DFT results

Q: What does r2SCAN+rVV10 give for an F atom (bonded to C, and to Al of the surface) of intact adsorbed CH2F2 on Al2O3(0001) (α phase, clean surface) (coverage 0.73 × 10¹⁴ cm⁻²)?
A: The r(F-C) is 1.47 Å, the bond length between adsorbate F and surface Al is 1.91 Å and the height above the topmost non-hydrogen atom of the adsorbate-free surface is 2.1 Å.